r2SCAN+rVV10 run on initially bare (10-10) surface of wurtzite ZnO after O→S exchange of 1.5 per nm², 1.34 nm² cell (remark: from a provisional projection) finished: mean ICOHP per S-Zn bond, added S with 3 Zn neighbors = -2.52 eV, mean sulfur–zinc bond order (ICOBI) for added sulfur bound to 3 Zn = 0.42